1. NiRh2InC (P4/mmm): r2SCAN meta-GGA EFG V_zz (In) -5.55 ×10²¹ V/m², indium electric field gradient (EFG) asymmetry parameter 0.00, unsigned quadrupole coupling constant (QCC) of In 104 MHz, frequency of the uppermost In NQR line 17.3 MHz, EFG V_zz (C) 0.17 ×10²¹ V/m², carbon electric field gradient (EFG) asymmetry parameter 0.00
2. Ga4 Rh2 Ru1 Y1 (R3̄m): r2SCAN meta-GGA EFG V_zz (Y) 0.86 ×10²¹ V/m², yttrium electric field gradient (EFG) asymmetry parameter 0.00, EFG V_zz (Ru) -2.44 ×10²¹ V/m², ruthenium electric field gradient (EFG) asymmetry parameter 0.00, unsigned quadrupole coupling constant (QCC) of Ru 27.2 MHz, frequency of the uppermost Ru NQR line 8.15 MHz
3. RaSrInSbO6 (F-43m): r2SCAN meta-GGA EFG V_zz (Ra) 0.00 ×10²¹ V/m², EFG V_zz (Sr) 0.00 ×10²¹ V/m², EFG V_zz (In) 0.00 ×10²¹ V/m², EFG V_zz (Sb) 0.00 ×10²¹ V/m², EFG V_zz (O) 10.7 ×10²¹ V/m², oxygen electric field gradient (EFG) asymmetry parameter 0.23
4. Ag2 F6 Th1 (Immm): r2SCAN meta-GGA EFG V_zz (Ag) -1.17 ×10²¹ V/m², silver electric field gradient (EFG) asymmetry parameter 0.69, EFG V_zz (Th) -18.9 ×10²¹ V/m², thorium electric field gradient (EFG) asymmetry parameter 0.89, unsigned quadrupole coupling constant (QCC) of Th 1421 MHz, frequency of the uppermost Th NQR line 382 MHz
5. NiSn(PO4)2 (P21/m): r2SCAN+U EFG V_zz (Ni) -8.23 ×10²¹ V/m², nickel electric field gradient (EFG) asymmetry parameter 0.06, unsigned quadrupole coupling constant (QCC) of Ni 32.2 MHz, frequency of the uppermost Ni NQR line 16.1 MHz, EFG V_zz (Sn) 7.16 ×10²¹ V/m², tin electric field gradient (EFG) asymmetry parameter 1
6. Ca2 Mo1 O6 Zr1 (P1̄): r2SCAN+U EFG V_zz (Ca) -2.61 ×10²¹ V/m², calcium electric field gradient (EFG) asymmetry parameter 0.46, unsigned quadrupole coupling constant (QCC) of Ca 2.58 MHz, frequency of the uppermost Ca NQR line 0.540 MHz, EFG V_zz (Zr) -4.38 ×10²¹ V/m², zirconium electric field gradient (EFG) asymmetry parameter 0.37
7. Au1 Ga2 Sr8 (C2/m): r2SCAN meta-GGA EFG V_zz (Ga) -4.91 ×10²¹ V/m², gallium electric field gradient (EFG) asymmetry parameter 0.70, unsigned quadrupole coupling constant (QCC) of Ga 20.3 MHz, frequency of the uppermost Ga NQR line 10.9 MHz
8. cubic Laves phase YIr₂: r2SCAN meta-GGA EFG V_zz (Y) 0.00 ×10²¹ V/m²
9. F1 La3 O12 Se4 (P6₃mc): r2SCAN meta-GGA EFG V_zz (La) -5.43 ×10²¹ V/m², lanthanum electric field gradient (EFG) asymmetry parameter 0.37, unsigned quadrupole coupling constant (QCC) of La 27.1 MHz, frequency of the uppermost La NQR line 5.72 MHz, EFG V_zz (F) -2.00 ×10²¹ V/m², fluorine electric field gradient (EFG) asymmetry parameter 0.00
10. Ce1 Cs2 O4 Sr1 (P2/m): r2SCAN meta-GGA EFG V_zz (Sr) 10.8 ×10²¹ V/m², strontium electric field gradient (EFG) asymmetry parameter 0.53, unsigned quadrupole coupling constant (QCC) of Sr 79.5 MHz, frequency of the uppermost Sr NQR line 12.9 MHz, EFG V_zz (Ce) 23.8 ×10²¹ V/m², cerium electric field gradient (EFG) asymmetry parameter 0.29
11. Al1 Li2 Te4 Tl1 (I4̄): r2SCAN+rVV10 EFG V_zz (Tl) -0.76 ×10²¹ V/m², thallium electric field gradient (EFG) asymmetry parameter 0.00, EFG V_zz (Al) 0.31 ×10²¹ V/m², aluminum electric field gradient (EFG) asymmetry parameter 0.00, unsigned quadrupole coupling constant (QCC) of Al 1.09 MHz, frequency of the uppermost Al NQR line 0.326 MHz
12. Co4 Ga4 La3 (I4̄3m): r2SCAN meta-GGA EFG V_zz (La) -21.5 ×10²¹ V/m², lanthanum electric field gradient (EFG) asymmetry parameter 0.07, unsigned quadrupole coupling constant (QCC) of La 107 MHz, frequency of the uppermost La NQR line 23.0 MHz, EFG V_zz (Co) -2.12 ×10²¹ V/m², cobalt electric field gradient (EFG) asymmetry parameter 0.46